First-principles data

## α-Hf(10-10), film thickness 11.0 Å
MACE-MPA-0 (machine-learned potential) results
surface energy: 1.8 J/m²

## HfZr, (11-20) slab, film thickness ~10 Å
DFT-PBEsol results
remark: doubtful
density of states within about 0.2 eV of the Fermi level: 0.914 states/eV per atom

## Ti$_2$VCN$_2$ in P-3m1, trigonal, niobium on the vanadium site (Nb$_{\mathrm{V}}$), site fraction 1/4
DFT-PBE results
remark: doubtful
substitution energy: -0.1 eV

## HfZr3O8 in Pmm2, Nb substituting for Zr (site 2 of 2), 1 in 6
PET-OMat-S (machine-learned potential) results
substitution energy: 3.5 eV

## CdI2-type MgCl$_2$, free-standing 2D crystal, layer count 4
rVV10 results
ionization potential: 8.1 eV

## WMo$_7$N$_8$ in Cm, monoclinic, neutral vacant molybdenum site (Va$_{\mathrm{Mo}}$) (site 5 of 5), 32-atom simulation cell
DFT-r2SCAN results
mean outward shift of the defect site's first shell of neighbours: 0.000 Å
largest shift of a host atom: 0.136 Å

## AgNaO$_4$Sc$_2$ in C2/m
DFT-PBEsol results
shortest distance between two atoms: 2.097 Å

## YScTa$_2$O$_8$ in P2, monoclinic
DFT-HSE06 results
calculated widest gap near the Fermi level: 5.888 eV
calculated gap between filled and empty levels: 5.888 eV